Ba<sub>2</sub>Ta<sub>2</sub>O<sub>7</sub> in C2/m by GGA-PBEsol => static k value 10.6
Ba2Ir2AgRhB4 in C222 by r²SCAN => formation energy -0.32 eV/atom
AlAs, (111) in-plane biaxial strain of -1% by GGA-PBEsol => E(ε) − E(0) 2.345 meV/atom, average of the two in-plane principal stresses (tension taken as positive) -1.633 GPa
Sn6SiO8 in F-43m, +2.25% shear strain between [110] and [001] by r²SCAN => average nearest-neighbor distance ⟨d<sub>NN</sub>⟩ 1.933 Å, shortest center-to-vertex distance in the O coordination polyhedron 1.632 Å, maximum first-shell bond length around oxygen 2.102 Å
CsCl-type RuAl by r²SCAN+SOC => density of electronic states g(E) within roughly 0.2 eV on either side of the Fermi level 0.750 states/eV per atom, average Fermi velocity 5.736 10⁵ m/s, isotropically averaged Drude plasma energy 7.900 eV, direction-averaged ρλ 5.663 10⁻¹⁶ Ω m²
Al<sub>3</sub>PAs<sub>2</sub> in Imm2 by GFN1-xTB (tight binding) => bulk modulus 68 GPa
TiNiCuAl in F-43m by optB86b-vdW => average volume per atom 13.0 Å³/atom
Sc3In3AlN7 in R3m by GGA-PBEsol => formation energy -0.94 eV/atom
AuAlTe<sub>2</sub> in R-3m by r²SCAN => formation energy -0.26 eV/atom
HfGaGe in Imma by HSE => average volume per atom 17.8 Å³/atom
LiRhO<sub>2</sub> in R3m by RPA@r²SCAN => formation energy -1.34 eV/atom
WSi<sub>2</sub>C<sub>3</sub> in P3m1 by MS2 => density of electronic states g(E) within roughly 0.2 eV on either side of the Fermi level 0.257 states/eV per atom